CrU2Se6 (space group P21/c)
functional: r²SCAN
normalized first moment of the occupied Se 4p projected density of states about EF: -2.61 eV

In2TaNb2S6 (space group R32)
functional: r2SCAN+rVV10
normalized first moment of the occupied S 3p projected density of states about EF: -3.82 eV

Sc3MnK4Te8 (space group R-3m)
functional: r2SCAN+rVV10
normalized first moment of the occupied Te 5s projected density of states about EF: -10.52 eV
Te 5p electron count per atom (filled states): 4.9
normalized first moment of the occupied Te 5p projected density of states about EF: -2.09 eV

SnLa6Se5 (space group C2/m)
functional: r2SCAN+rVV10
normalized first moment of the occupied Sn 5p projected density of states about EF: -1.55 eV
Se 4p electron count per atom (filled states): 4.5
normalized first moment of the occupied Se 4p projected density of states about EF: -4.32 eV

AuYCaTe3 (space group C2/m)
functional: r2SCAN+rVV10
normalized first moment of the occupied Te 5p projected density of states about EF: -2.91 eV

Tl6Hg3Se2S (space group C2/m)
functional: r2SCAN+rVV10
normalized first moment of the occupied Se 4p projected density of states about EF: -2.72 eV
S 3p electron count per atom (filled states): 4.6
normalized first moment of the occupied S 3p projected density of states about EF: -2.97 eV

ZnInSnS4 (space group Imma)
functional: r²SCAN
normalized first moment of the occupied Sn 5s projected density of states about EF: -6.82 eV
Sn 5p electron count per atom (filled states): 1.8
S 3p electron count per atom (filled states): 4.8
normalized first moment of the occupied S 3p projected density of states about EF: -3.99 eV

HfTiSnC (space group P63mc)
functional: r²SCAN
normalized first moment of the occupied Sn 5p projected density of states about EF: -3.48 eV
C 2p electron count per atom (filled states): 3.3
normalized first moment of the occupied C 2p projected density of states about EF: -3.84 eV

PaMn3Se6 (space group R3)
functional: r²SCAN
normalized first moment of the occupied Se 4p projected density of states about EF: -2.79 eV

Zr3Te2S4 (space group P3m1)
functional: r2SCAN+rVV10
normalized first moment of the occupied S 3p projected density of states about EF: -3.89 eV

FeUAs (space group C2/m)
functional: r²SCAN
normalized first moment of the occupied As 4s projected density of states about EF: -11.71 eV
As 4p electron count per atom (filled states): 3.5
normalized first moment of the occupied As 4p projected density of states about EF: -3.95 eV

La4SbAs2Se (space group P2/m)
functional: r2SCAN+rVV10
normalized first moment of the occupied Se 4p projected density of states about EF: -3.94 eV

LaPTe (space group Pnma)
functional: r2SCAN+rVV10
normalized first moment of the occupied Te 5s projected density of states about EF: -10.63 eV
Te 5p electron count per atom (filled states): 4.4
normalized first moment of the occupied Te 5p projected density of states about EF: -2.25 eV

La4Bi2PSe (space group P2/m)
functional: r2SCAN+rVV10
normalized first moment of the occupied Bi 6p projected density of states about EF: -2.03 eV
P 3p electron count per atom (filled states): 3.9
normalized first moment of the occupied P 3p projected density of states about EF: -2.62 eV
Se 4p electron count per atom (filled states): 4.5
normalized first moment of the occupied Se 4p projected density of states about EF: -4.22 eV

Gd2ReC2 (space group Pnma)
functional: r²SCAN
normalized first moment of the occupied C 2p projected density of states about EF: -3.36 eV

K2UZr2Te6 (space group C2/m)
functional: r2SCAN+rVV10
normalized first moment of the occupied Zr 4d projected density of states about EF: -3.10 eV
Te 5s electron count per atom (filled states): 1.7
normalized first moment of the occupied Te 5s projected density of states about EF: -11.56 eV
Te 5p electron count per atom (filled states): 4.6
normalized first moment of the occupied Te 5p projected density of states about EF: -3.18 eV

Ta4Zr2C3As3 (space group C2/c)
functional: r²SCAN
normalized first moment of the occupied As 4s projected density of states about EF: -11.86 eV
As 4p electron count per atom (filled states): 3.7
normalized first moment of the occupied As 4p projected density of states about EF: -3.89 eV

Bi2Y2Ba2S (space group I4/mmm)
functional: r2SCAN+rVV10
normalized first moment of the occupied Bi 6p projected density of states about EF: -2.71 eV
S 3p electron count per atom (filled states): 4.7
normalized first moment of the occupied S 3p projected density of states about EF: -5.42 eV

BiLa6As3P2 (space group C2/m)
functional: r2SCAN+rVV10
normalized first moment of the occupied P 3p projected density of states about EF: -1.74 eV

Sn2LiSeS3 (space group R-3m)
functional: r²SCAN
normalized first moment of the occupied S 3p projected density of states about EF: -3.63 eV

In4MgCuS8 (space group R3m)
functional: r²SCAN
normalized first moment of the occupied S 3p projected density of states about EF: -2.43 eV

Pa3MgRb3S8 (space group R-3m)
functional: r2SCAN+rVV10
normalized first moment of the occupied S 3p projected density of states about EF: -3.84 eV

Pd2EuSb2 (space group P4/nmm)
functional: r²SCAN
normalized first moment of the occupied Sb 5s projected density of states about EF: -9.73 eV
Sb 5p electron count per atom (filled states): 3.4
normalized first moment of the occupied Sb 5p projected density of states about EF: -3.46 eV

AuZr4GeC2 (space group P-6m2)
functional: r²SCAN
normalized first moment of the occupied Ge 4p projected density of states about EF: -2.60 eV
C 2p electron count per atom (filled states): 3.3
normalized first moment of the occupied C 2p projected density of states about EF: -3.24 eV